DFT results

According to PBEsol, a (110) slab of CoMo₄Nb₅ [P4/mmm, no. 123] (6.8 Å thin film) has a surface energy γ of 2.79 J m⁻². At the PBEsol level, a (010) slab of Ir₅Ti₆ [Cmmm, no. 65] (12.7 Å thin film) shows a surface energy γ of 2.16 J m⁻². At the PET-MAD-S 1.6 (machine-learned potential) level, a (100) slab of ordered HgSe₀.₄Te₀.₆ [I4̄m2, no. 119] (9.0 Å thin film) shows a surface energy γ of 0.18 J m⁻². At the HSE06 level, a (101̄0) slab of Al₂Ti [P6₃/mmc, no. 194] (4.4 Å thin film) (remark: doubtful: it includes the strain energy of another functional's geometry) shows a surface energy γ of 1.64 J m⁻². According to HSE12s, a (112̄0) slab of NiTaSi [R3̄m, no. 166] (5.8 Å thin film) (remark: doubtful: it includes the strain energy of another functional's geometry) has a surface energy γ of 2.29 J m⁻². According to HISS+SOC, a (010) slab of RuTaSi [P2₁/m, no. 11] (7.4 Å thin film) (remark: doubtful: it includes the strain energy of another functional's geometry) has a surface energy γ of 3.11 J m⁻². At the HSEsol level, the (10-10) surface of Ti6CuGa2 [P-62m] (6.3 Å film) (remark: doubtful: it includes the strain energy of another functional's geometry) shows a surface energy γ of 2.39 J m⁻². At the HSE06 level, a (010) slab of SnPb₄S₃Se₂ [Cm, no. 8] (4.2 Å thin film) shows a surface energy γ of 0.14 J m⁻². At the PET-MAD-S 1.6+D3(BJ) (machine-learned potential) level, a (100) slab of ZnCd₄SeTe₄ [I4̄m2, no. 119] (4.5 Å thin film) shows a surface energy γ of 0.36 J m⁻². At the PET-OMat-S (machine-learned potential) level, a (101̄1) slab of Rh₄FeSi₂ [R3̄m, no. 166] (6.9 Å thin film) shows a surface energy γ of 1.88 J m⁻². At the PBEsol level, the (11-20) surface of BaSrPt2Ga2 [P-3m1] (8.7 Å film) shows a surface energy γ of 0.89 J m⁻². At the HSE06 level, a (100) slab of BiIn₂Au₂ [Cmc2₁, no. 36] (6.4 Å thin film) (remark: doubtful: it includes the strain energy of another functional's geometry) shows a surface energy γ of 0.51 J m⁻². According to r2SCAN, a (001) slab of Ga₂Ti₃N [P4₁32, no. 213] (5.1 Å thin film) has a surface energy γ of 2.15 J m⁻². At the HSE06 level, a (010) slab of gallium tantalate (GaTaO₄) [Pnc2, no. 30] (11.6 Å thin film) shows a surface energy γ of 1.87 J m⁻². At the HSE06 level, a (010) slab of GaCo₅Mn₆ [Cmmm, no. 65] (6.0 Å thin film) (remark: doubtful: it includes the strain energy of another functional's geometry) shows a surface energy γ of 1.74 J m⁻². At the r²SCAN+rVV10+SOC level, a (010) slab of HgCdMgS₃ [Imm2, no. 44] (6.2 Å thin film) (remark: doubtful: it includes the strain energy of another functional's geometry) shows a surface energy γ of 0.59 J m⁻². At the LDA level, a (001) slab of CrCa₃N₃ [Cmcm, no. 63] (5.0 Å thin film) (remark: doubtful: it includes the strain energy of another functional's geometry) shows a surface energy γ of 1.13 J m⁻². According to HSE06, a (001) slab of WNb₂ [I4/mmm, no. 139] (14.6 Å thin film) (remark: doubtful: it includes the strain energy of another functional's geometry) has a surface energy γ of 2.62 J m⁻². According to r²SCAN+D4, a (100) slab of GaIn₂Te₂Se [I4mm, no. 107] (6.3 Å thin film) has a surface energy γ of 0.41 J m⁻². According to PBEsol, the (010) surface of Ti5MoC6 [C2/m] (9.1 Å film) has a surface energy γ of 3.75 J m⁻². According to LDA, the (0001) surface of MnFe2Ni2 [R-3m] (4.0 Å film) (remark: doubtful: it includes the strain energy of another functional's geometry) has a surface energy γ of 2.70 J m⁻². According to WC, a (101̄0) slab of GaRu₃Sc₄ [R3̄m, no. 166] (3.9 Å thin film) (remark: doubtful: it includes the strain energy of another functional's geometry) has a surface energy γ of 1.95 J m⁻². At the PBEsol level, a (112̄0) slab of Zn₃CdS₂Te₂ [P3m1, no. 156] (6.2 Å thin film) shows a surface energy γ of 0.33 J m⁻². At the PBEsol level, a (0001) slab of indium(III) telluride (In₂Te₃) [R3̄c, no. 167] (10.0 Å thin film) (remark: doubtful: the cells may differ in a second way, such as a distortion that only some of them made, so their differences needn't come from the stated change) shows a surface energy γ of 0.04 J m⁻².